First-principles data

At the PBEsol level, a (110)-stacked superlattice of perovskite-structured SrTiO3 and CaHfO3 (1 and 1 cation planes in turn, stress-free, space group Ccc2, pseudocubic axes a ≤ b) (remark: not checked against measurements; the cell is polar, so this may be a frozen ferroelectric's response; omits the quantum motion that keeps real SrTiO3 non-polar) shows a polarization estimated from nominal ionic charges of 26.2 μC/cm2.
According to LDA, a (001) superlattice of rutile TiO2 and GeO2 (3 and 1 cation planes in turn, stress-free, space group Amm2, the ideal rutile cell's axes a ≤ b) (remark: not checked against measurements; the cell is polar, so this may be a frozen ferroelectric's response; undoped rutile TiO2 comes out much too soft) has a polarization estimated from nominal ionic charges of 14.2 μC/cm2.
According to PBEsol, the anatase polymorph of TiO2 with 1 O-site vacancy and substitution of 2 Ti by Nd per 16 formula units (space group P1, fully optimized lattice, most stable atomic arrangement found, axes referred to ideal anatase with a ≤ b) (remark: not checked against measurements; the cell is polar, so this may be a frozen ferroelectric's response; includes local shifts around the defects) has a polarization estimated from nominal ionic charges of 7.9 μC/cm2.
At the LDA level, an anatase TiO2 supercell of 8 formula units with 1 Ti replaced by La and 1 H added interstitially (space group P1, fully optimized lattice, most stable atomic arrangement found, axes referred to ideal anatase with a ≤ b) (remark: not checked against measurements; the cell is polar, so this may be a frozen ferroelectric's response; includes local shifts around the defects) shows a polarization estimated from nominal ionic charges of 7.5 μC/cm2.
At the PBEsol level, rutile TiO2 with 2 Sc_Ti and 1 V_O per 8-f.u. cell (fully strained (110) epilayer on SnO2, lowest-energy configuration sampled, SG Cm, axes as in ideal rutile, a ≤ b) (remark: not checked against measurements; for one orientation of the dopants; the cell is polar, so this may be a frozen ferroelectric's response; undoped rutile TiO2 comes out much too soft; includes local shifts around the defects) shows a polarization estimated from nominal ionic charges of 2.1 μC/cm2.
At the r²SCAN+rVV10 level, perovskite-type KTaO3 (P4mm film in (001) orientation, strained -1% along both in-plane directions, a ≤ b in the pseudocubic basis) (remark: not checked against measurements; functionals disagree on how polar it is; the cell is polar, so this may be a frozen ferroelectric's response; the soft mode is very sensitive to the pseudopotentials) shows a polarization estimated from nominal ionic charges of 7.5 μC/cm2.
According to LDA, perovskite-phase SrTiO3 with Cd occupying 1 of the Sr sites in 8 formula units (space group P-4m2, zero stress, pseudocubic axes with a ≤ b ≤ c) (remark: not checked against measurements; functionals disagree on whether it's polar; omits the quantum motion that keeps real SrTiO3 non-polar; includes local shifts around the defects) has a polarization estimated from nominal ionic charges of 0.0 μC/cm2.
At the LDA level, Ruddlesden-Popper Sr5Ti4O13 ((001) film clamped to the lattice of SrRuO3, space group C2/c, the ideal Ruddlesden-Popper cell's axes a ≤ b) (remark: not checked against measurements; functionals disagree on whether it's polar) shows a polarization estimated from nominal ionic charges of 0.0 μC/cm2.
At the LDA level, rutile TiO2 with 2 Al_Ti and 1 V_O per 12-f.u. cell (one quasi-random supercell, fully relaxed lattice, P1 symmetry, parent rutile axes a ≤ b) (remark: not checked against measurements; the cell is polar, so this may be a frozen ferroelectric's response; undoped rutile TiO2 comes out much too soft; includes local shifts around the defects) shows a polarization estimated from nominal ionic charges of 4.5 μC/cm2.
According to r²SCAN+rVV10, a rutile TiO2 supercell (8 formula units) containing 1 interstitial Li plus 1 Al substituting for Ti (stress-free P1 cell, most stable atomic arrangement found, axes from the ideal rutile unit cell (a ≤ b)) (remark: not checked against measurements; the cell is polar, so this may be a frozen ferroelectric's response; undoped rutile TiO2 comes out much too soft; includes local shifts around the defects) has a polarization estimated from nominal ionic charges of 6.1 μC/cm2.
According to r²SCAN+rVV10, a rutile cell of 8 TiO2 formula units in which 1 Ga and 1 Sb occupy Ti sites (stress-free Imm2 phase, lowest-energy configuration sampled, parent rutile axes ordered a ≤ b) (remark: not checked against measurements; the cell is polar, so this may be a frozen ferroelectric's response; undoped rutile TiO2 comes out much too soft; includes local shifts around the defects) has a polarization estimated from nominal ionic charges of 6.3 μC/cm2.
At the r²SCAN+rVV10 level, perovskite-phase BaZrO3 with Ca occupying 6 of the Ba sites in 8 formula units (unstressed P42mc structure, one quasi-random configuration, a ≤ b ≤ c in pseudocubic notation) (remark: not checked against measurements; the perovskite cell's tilts and polarity may come from its cation order; the cell is polar, so this may be a frozen ferroelectric's response; includes local shifts around the defects) shows a polarization estimated from nominal ionic charges of 15.8 μC/cm2.
According to PBEsol, perovskite-phase SrTiO3 with Ba occupying 1 of the Sr sites in 4 formula units (P4mm film in (001) orientation, strained -1% along both in-plane directions, a ≤ b in the pseudocubic basis) (remark: not checked against measurements; for one orientation of the dopants; the cell is polar, so this may be a frozen ferroelectric's response; its symmetry isn't settled; omits the quantum motion that keeps real SrTiO3 non-polar; includes local shifts around the defects) has a polarization estimated from nominal ionic charges of 18.5 μC/cm2.
At the LDA level, perovskite-type SrTiO3 (coherently strained (001) film, biaxial ε_∥ = 0%, P1 symmetry, referred to pseudocubic axes with b ≥ a) (remark: not checked against measurements; functionals disagree on how polar it is; the cell is polar, so this may be a frozen ferroelectric's response; its symmetry isn't settled; omits the quantum motion that keeps real SrTiO3 non-polar) shows a polarization estimated from nominal ionic charges of 2.3 μC/cm2.
According to r²SCAN+rVV10, an anatase TiO2 supercell of 8 formula units with 1 Ti replaced by B and 1 H added interstitially (space group P1, fully optimized lattice, most stable atomic arrangement found, axes referred to ideal anatase with a ≤ b) (remark: not checked against measurements; the cell is polar, so this may be a frozen ferroelectric's response; includes local shifts around the defects) has a polarization estimated from nominal ionic charges of 25.9 μC/cm2.
According to PBEsol, a (001)-stacked superlattice of perovskite-structured SrTiO3 and SrHfO3 (1 and 1 cation planes in turn, stress-free, space group Pc, pseudocubic axes a ≤ b) (remark: not checked against measurements; the cell is polar, so this may be a frozen ferroelectric's response; its symmetry isn't settled; omits the quantum motion that keeps real SrTiO3 non-polar) has a polarization estimated from nominal ionic charges of 14.9 μC/cm2.